rutile (TiO2), sodium-for-titanium substitution (Na_{Ti}), Δμi = 0 for all elements, relative to the elemental phases; rev-vdW-DF2 with HSE06 band edges (remark: not checked against measurements); midgap formation energy: 6.37 eV; energetically most favorable charge state, Fermi level halfway between VBM and CBM: -3 e
Si(100) (2×1) reconstructed surface with every dimer atom capped by one Cl, reaction BCl3 → BCl2* + Cl* (opening one of the surface's Si-Si bonds), in-plane cell area 1.18 nm², pressure of the gas 10 Pa; transition-state theory on rev-vdW-DF2//r²SCAN+rVV10 (remark: this method missed its lab check on sticking probabilities); activation energy of the reaction from the adsorbed state, from the local Arrhenius slope at 250 °C: 2.67 eV; log k (base 10, k in s⁻¹) for the surface reaction from the adsorbed state at 250 °C: -15.0; log10 of the reverse rate constant in s⁻¹ at 250 °C: 3.7; log₁₀ of the forward reaction rate per surface site (s⁻¹) at 250 °C, back reaction ignored: -24.9
B segregant at the Ta-terminated Ir(111)/WC-type TaN(0001) coincidence interface, minimum-energy site, areal solute density 1/1.02 nm⁻², commensurate 16:13 surface cells, θ = 13.9°, ε(TaN) = 2.7%, 2.7%; r2SCAN meta-GGA (remark: an idealized interface, with no sites tried inside the TaN); smallest B-Ir spacing around the B solute: 2.04 angstrom; smallest B-Ta spacing around the B solute: 2.26 angstrom; atoms-in-molecules (AIM) charge of the B solute atom: -0.44 e; V_Voronoi of the B solute: 10.6 Å³
[MoO2Cl(OH)(H2O)2]⁰(aq), singlet octahedral complex; ωB97M-V/SMD//B3LYP-D4 with 12 explicit outer waters; net intrinsic atomic orbital charge of the outer-sphere water molecules: 0.28 e
Ti(CH3CH(CH3)O)(CH3C(CH3)O) adsorbed on Si-terminated C49-TiSi2(021) (axes a < c < b); RPBE//rev-vdW-DF2 (remark: the same calculation in rev-vdW-DF2 missed its lab check; the surface itself rearranges); ΔEf [Ti(s), CH4(g), H2O(g), H2(g) reference]: 2.86 eV
rutile MgF2, iron-for-magnesium substitution (Fe_{Mg}), Δμi = 0 for all elements, relative to the elemental phases; r²SCAN with HSE06 band edges (remark: not checked against measurements); midgap formation energy: 4.45 eV; energetically most favorable charge state, Fermi level halfway between VBM and CBM: 0.00 e
fluorinated bixbyite In2O3(111), with 3.4 bridging F per nm², after replacing 3.4 O per nm² by 2 F each, 1.78 nm² cell; r²SCAN+rVV10 (remark: a rebuilt layer, which a real surface needn't reach); Q_Bader (mean, before modification) of surface In that ends up bonded to 2 added F: 1.96 e; post-modification mean Bader charge of surface In bound to 2 added F: 2.05 e; bond distance before modification, averaged over the intact back bonds to the F and O neighbors of surface In that goes on to bind 2 added F: 2.189 angstrom; mean back-bond length after the modification step for surface indium bearing 2 added F (intact bonds to fluorine and oxygen only): 2.179 angstrom
Co2(CO)8 on hydroxylated α-Al2O3(0001) with 15.3 bridging OH per nm², molecularly adsorbed at 0.73 per nm²; r²SCAN+rVV10; slab deformation energy: 0.01 eV; E_def(adsorbate): 0.02 eV; adsorbate-slab interaction energy, excluding deformation energies: -0.61 eV; non-local dispersion part of the adsorption energy: -0.41 eV
TiI4 + Al(CH3)3 → Ti(CH3)I3 + Al(CH3)2I TS (ligand exchange, gas phase), singlet pathway, elementary step 1 of 2; ωB97X-D3(BJ); separation of the aluminum and iodine atoms between which the reaction forms a bond: 2.80 angstrom; aluminum-iodine bond order from Mayer analysis for the bond that the reaction forms: 0.29
bare Ru(0001) slab, reaction TiCl4 → TiCl3* + Cl* at a full inhibitor layer of bis(dimethylamino)dimethylsilane (bound by SiMe2(NMe2)2 → SiC6H17N2* + ½ H2; 1.9 per nm²), 1.57 nm² supercell; r²SCAN+rVV10 (remark: not checked against measurements; the inhibitors move aside, over an unknown barrier); ΔE_rxn (separated reactants → adsorbed products): -2.01 eV
unsupported 5-cation-layer ZrO2 (101) slab cleaved from the tetragonal P42/nmc phase, hkl in the 3.6 × 3.6 × 5.2 Å cell setting, O → 2 F substitution at a coverage of 4 per 45 Å² on each surface; PBEsol on r²SCAN+rVV10 geometries (remark: not checked against measurements); parent bulk phase energy with the monoclinic (P21/c) bulk set to zero: 78.7 meV per cation
reaction CH3CH2C* → CH3CHC* + H* on Si-terminated ZrSi2(021) (axes c < a < b); RPBE//rev-vdW-DF2 (remark: not checked against measurements); ΔEr (each adsorbed species calculated separately): 0.28 eV